DFT results

Task: estimate the HSE06 result for Mg3Ga4Se9 in P-3m1.
Answer: calculated minimum direct band gap 1.31 eV